Formula & Space group & Functional & Result \\
\hline
Pt4GeS4Se & R3m & N12 & volume per atom 16 Å³/atom \\
K3Tl2AuO2Te & P-4m2 & DFT (PBEsol) & lowest optical phonon frequency at Γ (imaginary shown as negative) -115.1 cm^-1 \\
InMnVF6 & #163 & WC & theoretical electronic band gap 0.0 eV \\
NbCr3Al2C2 & #156 & HSE06 hybrid DFT & elastic modulus C33 350.9 GPa; elastic modulus C44 168.7 GPa; VRH Poisson's ratio 0.221; longitudinal sound velocity vl (polycrystalline) 8.240 km/s; aggregate shear-wave velocity VS 4.930 km/s; elastic-constant Debye temperature TD 717.3 K \\